orthorhombic ZrPN3 [No. 38] by PET-MAD-S 1.6 (machine-learned potential) -> G_H 68.95 GPa, E_Hill 183.2 GPa, ν (Hill average) 0.329, isotropic aggregate V_P 8.495 km s⁻¹, speed of sound (shear waves, polycrystal) 4.293 km s⁻¹, θ_D from elastic constants 586.6 K
GeNBr, 2D sheet by PBE -> IP 6.4 eV
Nb3CrP3 [Cmcm] by PBE -> unit-cell parameter a 3.399 Å, unit cell dimension b 13.81 Å, lattice constant c 18.58 Å
MgCdW2O8 [P2] by PBE -> directionally averaged hole effective mass (harmonic mean) 2.216 m_0
orthorhombic bismuth scandate [No. 62], +3% uniaxial deformation along [100] by PBEsol -> E_strained − E_unstrained 6.459 meV atom⁻¹, uniaxial stress (tension positive) 5.557 GPa
cubic Mg3Cr2Si [No. 227] by PBE -> mean atomic volume 17 Å³ per atom
niobium diselenide, 2D sheet by PBEsol -> WF 5.6 eV
monoclinic NbMo2CrN4 [No. 10] by MACE-MPA-0 (machine-learned potential) -> G_H 156.3 GPa, E_Hill 406.7 GPa, ν (Hill average) 0.301, isotropic aggregate V_P 8.144 km s⁻¹, speed of sound (shear waves, polycrystal) 4.348 km s⁻¹, θ_D from elastic constants 674.3 K
CdSeMoO6, 2D sheet, +3% in-plane biaxial strain by LDA -> theoretical bandgap 3.1 eV
trigonal Zr3Nb3C4 [No. 164], pressurized to 5 GPa by PBEsol -> theoretical bandgap 0.0 eV
tetragonal Cs3TaNb2O9 [No. 99] by PBEsol (remark: without LO-TO splitting) -> ω_max(Γ) 905 1/cm
TiSSe, 2D sheet by LDA -> density of states within about 0.2 eV of the Fermi energy 0.285 states/eV per atom, mean 2D Young's modulus 68.02 N/m
trigonal NbWAl10 [No. 149], +1.5% equibiaxial strain in (0001), other strain components zero by PBE (remark: doubtful) -> density of states within about 0.4 eV of the Fermi energy 0.319 states/eV per atom
Ta3MoSe8, 2D sheet by PBE (remark: doubtful: it includes the strain energy of another functional's geometry) -> formation enthalpy -0.7 eV per atom
trigonal InGa5P3As3 [No. 156], pressurized to 4.5 GPa by WC -> directionally averaged hole effective mass (harmonic mean) 0.139 m_0
HgGeTe2, 2D sheet, +2.4% in-plane biaxial strain by LDA (remark: doubtful: the gap is so narrow that the bands may be crossed or inverted) -> theoretical bandgap 0.1 eV